Computed values

gallium zinc oxide (amorphous, 1 Ga per 2 Zn), O atom (bonded to 4 Zn at 1.94 to 2.00 Å) (the higher in coupling of 2 such), sample 2, generated by quenching, no defect introduced | r²SCAN (remark: such values missed their lab check; a learned potential made the glass) | quadrupole coupling C_Q of ¹⁷O: 1.88 MHz | field-gradient asymmetry η: 0.68
reaction CoH2Cl(g) + e⁻ → CoHCl⁺(g, rearranged) + H⁻(g) + e⁻ | r²SCAN-D4//ωB97X-D3(BJ) (remark: not checked against measurements; a ground state's spin is unsure; a species has a lower, rearranged form) | thermochemical threshold energy at 0 K: 9.28 eV